Calculated properties

Task: estimate the r²SCAN result for Ba5Ge3 in P4/ncc, tetragonal (remark: metallic, and in good metals electrons carry most of the heat).
Answer: bulk over shear modulus 1.73, longitudinal sound speed 3.03 km/s, transverse sound speed 1.73 km/s, mean sound speed 1.92 km/s, Debye temperature 170 K and minimum lattice thermal conductivity 0.32 W/(m K)

Task: estimate the r²SCAN result for SrPd2Zn5 in Immm, orthorhombic (remark: metallic, and in good metals electrons carry most of the heat).
Answer: bulk over shear modulus 3.07, longitudinal sound speed 3.60 km/s, transverse sound speed 1.71 km/s, mean sound speed 1.93 km/s, Debye temperature 217 K and minimum lattice thermal conductivity 0.56 W/(m K)